Calculated properties

When Hg₂SiTe₄ (I4̄2m, no. 121) is calculated with GGA-PBEsol, the C13 is 22.20 GPa, the C33 is 33.33 GPa, the C44 is 19.69 GPa, the Voigt-Reuss-Hill Poisson ratio ν_VRH is 0.289, the polycrystalline longitudinal sound velocity is 2.517 km s⁻¹ and the transverse acoustic velocity vT in polycrystalline form is 1.372 km s⁻¹.
When a neutral N vacancy in Y2NCl3 (Pbcn) (24-atom cell) is calculated with SCAN+rVV10, the total spin magnetic moment of the cell is 1.002 Bohr magnetons and the largest local spin magnetic moment μ_spin is 0.204 Bohr magnetons.
We ran r²SCAN on Sr3SnGe2F18 (R32) and found that its conduction-band effective mass is 0.70 m_e.
We ran r²SCAN on a Zn-for-Al substitution in IrCuAl₂ (Fm3̄m, no. 225) (1/16 substitution) and found that its ΔE_sub is 0.78 eV.
We ran HSE on the (101̄0) surface of Sc₄PdNi₂Zn (R3̄m, no. 166) (t_film = 6.5 Å) and found that its WF is 3.38 eV.
When Lu4Zr3TiO14 (R-3m) is calculated with r²SCAN, the conduction-band effective mass is 0.69 m_e.
When BaPdRhCd (Pmn2₁, no. 31) is calculated with GGA-PBEsol, the electronic density of states near the Fermi level (within about 0.4 eV) is 0.650 states/eV per atom.
When the (110) surface of FeP4 (C2221) (8.9 Å film) is calculated with GGA-PBEsol, the E_vac − E_VBM is 5.33 eV.
We ran r²SCAN on a P-for-S substitution (site 3 of 3) in Ba₆PtS₅ (C2/m, no. 12) (1/15 substitution) (remark: doubtful) and found that its largest local spin magnetic moment μ_spin is 0.696 Bohr magnetons.
When a Mg-for-Ni substitution in L12 Ni₃Fe (1/24 substitution) is calculated with GGA-PBEsol (remark: doubtful), the total spin magnetic moment of the cell is 37.37 Bohr magnetons.
We ran PET-OMAD-S (machine-learned potential) on Cu₂HgSiTe₂S₂ (Fmm2, no. 42) and found that its VRH shear modulus G is 20.20 GPa, its aggregate Young's modulus Y (VRH) is 54.46 GPa, its Γ-point frequency of the computational cell's topmost phonon branch is 440.9 cm-1, its energy relative to the composition-weighted average of Cu₂HgSiTe₄ and Cu₂HgSiS₄ in their I4̄2m forms is 42.56 meV per atom, its Voigt-Reuss-Hill Poisson ratio ν_VRH is 0.348 and its polycrystalline longitudinal sound velocity is 3.770 km s⁻¹.
We ran r2SCAN+D3(BJ)-ATM on TaMoO₄ (I4₁md, no. 109) and found that its computed band gap is 0.00 eV.
When a neutral Al vacancy defect in BaCaCuAl (R3m, no. 160) (28 atoms per supercell) is calculated with rev-vdW-DF2, the electronic density of states near the Fermi level (within about 0.4 eV) is 0.921 states/eV per atom.
When the (100) surface of MgLaZn₂In (I4̄m2, no. 119) (t_film = 8.8 Å) is calculated with r²SCAN, the avg. NN distance rNN is 2.711 angstrom, the slab thickness between the outermost nuclei is 6.684 angstrom and the minimum nearest-neighbour distance is 2.428 angstrom.
We ran revPBE0 on a Te-for-Br substitution (2-fold site) in InCdBr₃ (Pnma, no. 62) (1/24 substitution) and found that its computed energy gap between occupied and unoccupied states is 1.923 eV, its total spin magnetic moment of the cell is 1 Bohr magnetons and its largest local spin magnetic moment μ_spin is 0.309 Bohr magnetons.
We ran r2SCAN+SOC on a neutral Cu antisite on the Rh site in Rh₂CuAl (P4/mmm, no. 123) (32 atoms per supercell) and found that its electronic density of states near the Fermi level (within about 0.4 eV) is 0.744 states/eV per atom.
When CdAl₄Sb₄S (R3m, no. 160) is calculated with B1WC, the computed largest Eg near the Fermi energy is 1.391 eV and the computed energy gap between occupied and unoccupied states is 1.391 eV.
When the (010) surface of PtCu2Al (C2/m) (6.9 Å film) is calculated with GGA-PBEsol, the surface energy per unit area is 2.06 J/m².
When CdZn₂STeSe (Cm, no. 8) is calculated with vdW-DF-C09, the atomic volume is 25.6 A^3/atom.
When the (110) surface of Y₂IrNi (Fm3̄m, no. 225) (t_film = 11.9 Å) is calculated with r²SCAN, the electronic density of states near the Fermi level (within about 0.2 eV) is 0.532 states/eV per atom.
When a Cu-for-Ga substitution in YRhInGa₄ (P4/mmm, no. 123) (1/16 substitution) is calculated with HSE, the ΔE_sub is 0.57 eV.
When La3W2N6 (I4/mmm) is calculated with GGA-PBEsol (remark: without LO-TO splitting), the highest optical phonon frequency at Γ is 651 cm-1.
When a neutral S interstitial in Zr₃TaS₈ (R3̄m, no. 166) (24 atoms per supercell) is calculated with r2SCAN+SOC, the electronic density of states near the Fermi level (within about 0.4 eV) is 0.326 states/eV per atom.
When PdNi₄Cu₄ (I4/mmm, no. 139) is calculated with GGA-PBEsol, the total magnetic moment per atom is 0.14 μB/atom.